Computed values

We ran r²SCAN on an O atom (bonded to 4 Zn; 3.20 Å from the defect) at an O vacancy (charge 0; the missing O was bonded to 1 In and 3 Zn; nearest metals Zn at 1.6 Å, Zn at 1.8 Å, In at 1.9 Å, Zn at 3.1 Å and Zn at 3.2 Å) in amorphous In-Zn oxide (In:Zn = 1:3) (remark: not checked against measurements; a learned potential made the glass; it may ionize in a larger cell; with the core hole its sign may differ) and found that its initial-state O 1s core-level binding energy shift relative to the O average in the defect-free film is -0.01 eV and its initial-state ΔBE(O 1s) vs. the same atom without the defect is -0.07 eV.
We ran ωB97M-V/C-PCM//B3LYP-D4 on the aqueous oxidation of the Si-Si bond of SiH(GeH3)2-SiH3 (a cluster model of SiGe) by peracetic acid (+3 explicit H2O, 1 M etchant, 1-step oxidation) (remark: this method missed its lab check; the change with temperature is unreliable) and found that its per-bond log10 TST rate (rate in s⁻¹) for 1 M etchant at T = 80 °C is -7.5.
When a Zn atom (bonded to 4 O; 3.70 Å from the defect) at interstitial H (charge -1; as a hydroxyl; nearest metals Zn at 2.2 Å, Zn at 2.4 Å, In at 2.6 Å, In at 2.6 Å and In at 2.7 Å) in amorphous In-Zn-O with In:Zn = 1:1 is calculated with HSE06 on r²SCAN geometries (remark: such values missed their lab check; a learned potential made the glass; metals trap two of the electrons, and in HSE06 such forms are almost never as stable as charge +1; includes a lasting rearrangement of the glass), the ⁶⁷Zn quadrupolar coupling constant C_Q is 12.0 MHz.
We ran optB88-vdW//rev-vdW-DF2 on the reaction CH3CH2C* → CH3CHC* + H* on Ru(10-11) (remark: the same calculation in rev-vdW-DF2 missed its lab check) and found that its Ea from the adsorbed reactant is 0.59 eV.
We ran r²SCAN on a C interstitial (C(i)) in 4H-SiC [P63mc] (4H polytype, charge -1, Cs symmetry, local vibrational mode: the 2nd highest of 4) and found that its kinetic energy distribution (KED) fraction for the C atom in the defect is 0.71, its kinetic energy distribution (KED) fraction for one silicon atom 1.77 Å from the defect's carbon is 0.09, its kinetic energy distribution (KED) fraction for one silicon atom 1.78 Å from the defect's carbon is 0.07, its E_kin(atom)/E_kin(mode) for one C at 1.43 Å from the defect C is 0.03 and its vibration angle of the defect's C atom with respect to the c-axis is 90 °.
We ran ωB97X-D3(BJ) on the gas-phase silylation reaction HfI4 + Si2H6 → Hf(SiH3)I3 + SiH3I and found that its d(Hf-I) for the reacting bond of reactant 1 is 2.64 angstrom, its Mayer bond order in reactant 1 of the Hf–I bond involved in the reaction is 1.26, its q(Hf) (Hirshfeld, reactant 1) is 0.39 e, its Si-Si bond length (reacting bond, second reactant) is 2.33 angstrom, its Mayer bond index of the reacting Si–Si bond of the second reactant is 0.95 and its Hirshfeld charge q(Si) at the reaction centre of the second reactant is 0.2 e.
When the aqueous cleavage of the Ge-S bond of Ge(OH)3-SGeH3 (a cluster model of sulfur-passivated germanium) by OH⁻ (1 M etchant, 3 more waters treated explicitly, associative channel) is calculated with LC-ωPBE-D3(BJ)/SMD//B3LYP-D4 (remark: this method missed its lab check; the change with temperature is unreliable), the per-bond log10 TST rate (rate in s⁻¹) for 1 M etchant at T = 80 °C is 5.3.
When the reaction AlH3(NMe3) → AlH3* + NMe3* (AlH3(NMe3) = trihydrido(trimethylamine)aluminium) on bare Cu(111) surface (cell footprint 0.88 nm²) is calculated with RPBE//r²SCAN+rVV10 (remark: r2SCAN+rVV10 missed its lab check on barriers; the saddle may be that of another motion), the activation barrier relative to the adsorbed state is 0.63 eV and the ETS relative to the separated reactants is 0.19 eV.
When a Zn interstitial (Zn(i)) in zinc blende GaSb is calculated with HSE06 (remark: a lower state may be missing; this method missed its lab check), the highest stable charge state is 1 e and the lowest stable charge state is 0.00 e.
When a surface O atom (bonded to 3 Al; level with the surface's top heavy atom; one of 10 alike) of clean α-Al2O3(1-102) slab is calculated with PBEsol ΔSCF on r²SCAN+rVV10 geometries, the O 1s XPS binding energy on the vacuum scale with single-line experimental calibration is 535.41 eV and the O 1s binding energy shift relative to the substrate peak is -0.72 eV.
We ran r²SCAN on A15 Mo3Si (r2SCAN-optimized geometry) and found that its average carrier speed at the Fermi level is 6.69 ×10⁵ m/s.
We ran PBEsol on Ce-alloyed polar Pca2₁ HfO2 with Ce on 9.38% of cation sites (unstressed, one Hf29Ce3O64 SQS, uniform polarization inversion, polar → tetragonal → reversed polar) (remark: not checked against measurements) and found that its polarisation switching barrier is 56.6 meV per formula unit, its energy of the switched state relative to the initial state, with the dopant sites unchanged is 3.0 meV per formula unit and its spontaneous polarization Ps (half the switched charge along c) is 50.3 μC/cm².